| crystal | symmetry | system | method | remark | result |
|---|---|---|---|---|---|
| Sr2FeIrO6 (111) surface | P-1 | - | r²SCAN | - | γ_surf 1.32 J m-2 |
| Ca2V2O7 | P-1 | - | r²SCAN | without LO-TO splitting | highest-frequency Γ mode without LO–TO splitting 945 cm-1 |
| Cu2MgIn2S5 | Cm | - | r2SCAN+rVV10 | - | volume per atom 21.3 A^3/atom |
| Ge2Sb2Se5 | P-3m1 | - | G0W0@r2SCAN (with r2SCAN's spin-orbit coupling added) | - | minimum vertical band gap from one-shot GW with spin-orbit coupling 0.43 eV; calculated direct QP gap minus fundamental QP gap (G_0W_0, SOC included) 0.00 eV |
| TaMn | Pm-3m | (110) surface, no spin | GGA-PBEsol | - | γ_surf 3.23 J m-2 |
| AlZr4N3 | P63/mmc | - | GGA-PBEsol | - | formation energy -1.58 eV atom⁻¹ |
| HfZr5Si4 | P4/m | (310) surface | r²SCAN | - | γ_surf 2.17 J m-2 |
| CuZn2InSe4 | I-4 | - | HSE | - | calculated bandgap energy 1.44 eV |
| MoCrP2 | Pmn21 | - | r²SCAN | - | crystallographic density Dx 6.20 g/cm3; E_compound − E_competing phases 82 meV atom⁻¹; E_coh 4.53 eV atom⁻¹; density of states at the Fermi level 0.51 per eV per atom |
| La6MoO12 | R-3 | - | r2SCAN+rVV10 | - | calculated bandgap energy 2.74 eV |
| Cu2Al2TeSe3 | C2 | - | HSE | - | hole Fermi surface complexity factor (HSE06) 0.9; minimum effective mass of holes over all directions at the HSE06 level 0.53 m_0; largest eigenvalue of the HSE06 hole effective mass tensor 1.02 m_0; minimum vertical separation between the two highest valence bands near the VBM (HSE06) 0.08 eV; assured HSE06 complexity factor for holes 0.9; assured valence-band density of states effective mass at the HSE06 level 0.67 m_0 |
| Al31WO48 | R3 | element: W | a learned potential, harmonic, on a structure that the potential relaxed and DFT didn't | - | frequency of the softest zone-centre optic mode with a machine-learning interatomic potential (negative when imaginary) 147 cm-1; highest Γ-point phonon frequency without LO-TO splitting (machine-learning potential) 857 cm-1; lowest vibrational wavenumber among modes that double the unit cell (machine-learned force field, negative when imaginary) 104 cm-1; largest imaginary phonon frequency from a machine-learning potential (given as negative, 0 if none) 0 cm-1; highest phonon wavenumber calculated with a machine-learning force field 887 cm-1; average vibrational frequency calculated with a machine-learned force field 502 cm-1 |
| HgTl2 | I4/mmm | - | r2SCAN+rVV10 | - | magnetic moment 0.00 Bohr magnetons per atom |
| Sr2Bi2S5 | Pnma | neutral vacant sulfur site, μ_S at the S-rich limit | r2SCAN+rVV10 | - | E_f 2.10 eV |
| Ba24NbMo7O48 | P1 | - | r²SCAN | - | shear modulus G 37 GPa; Young's modulus (Y) 97 GPa |
| Sr2HgIn3 | P3m1 | - | r²SCAN | - | bulk modulus B0 38 GPa |
| La5Sn4 | Pnma | - | r²SCAN | - | shear modulus G 23 GPa; Young's modulus (Y) 60 GPa |
| O1-NiO2 | P-3m1 | Co on Ni's site | the study of a defect (r2SCAN+rVV10, along one configuration coordinate) | - | FWHM of the defect emission band at 300 K 0.14 eV |
| V3AsTe3 | P63/m | - | r²SCAN | - | largest atomic magnetic moment 1.66 μ_B; net magnetization 0.00 T; E(lowest non-FM order) − E(FM) -44 meV per magnetic atom |
| Mn3FeCo4 | P4/mmm | - | r²SCAN | - | shear modulus G 117 GPa; Young's modulus (Y) 296 GPa |
| Zr2Ni3 | Fdd2 | - | r²SCAN | - | formation energy -0.40 eV atom⁻¹ |
| Bi4O7 | P-1 | - | HSE06 with spin-orbit coupling where it matters, over all directions | - | electron effective mass m* 1.13 m_0 |
| orthorhombic HoFeO3 | - | - | HSE06 (on a learned potential's structures, which DFT didn't relax again where its forces were small, with any size correction from that potential's own relaxations, and in HSE06's lattice) | - | HSE06 migration barrier of interstitial Cu along the lowest-energy path 0.628 eV |
| Cu2CdSiSeS3 | Cm | - | r²SCAN | - | energy separation to the next conduction band at the CBM 0.92 eV; closest approach in energy of the top valence band to the next lower band around the VBM 0.00 eV; hole effective mass in the lightest direction 0.90 m_0; hole effective mass in the heaviest direction 1.50 m_0; energy separation between the VBM and the opposite-spin valence band edge 0.00 eV; VB1–VB2 splitting at the VBM 0.01 eV |
| melilite-type La2Be2GeO7 | - | neutral vacant beryllium site, μ_Be at the Be-rich limit | r²SCAN | - | E_f 7.86 eV |
| Ag2CuPS4 | I-4 | hydrogen in an interstitial position | r2SCAN, against HSE06's band edges | - | position of the defect's donor level below E_CBM 0.94 eV; deepest defect level measured from the nearest band edge 0.94 eV; defect acceptor level above the valence band edge 1.40 eV; E_f(H_i⁺, EF = E_VBM) 0.48 eV |
| LaNiCuSi2 | I-4m2 | (112) surface, no spin | r²SCAN | - | work function Φ 3.90 eV |
| CaHf4N6 | Cmcm | - | r²SCAN | - | crystallographic density Dx 10.00 g/cm3; E_compound − E_competing phases -13 meV atom⁻¹; E_coh 6.98 eV atom⁻¹ |
| SmTiCo11 (011) surface | Imm2 | - | r²SCAN | - | ΔE_F* (r2SCAN) -2.131 eV |
| CuCd2AlS4 | I-4 | - | HSE | - | calculated bandgap energy 2.22 eV |
| MnGa2F6 | C2/c | - | r²SCAN | - | calculated bandgap energy 3.52 eV |
| CoRu7 | P-6m2 | (0001) surface | RPBE | - | N adsorption energy (RPBE) -0.95 eV |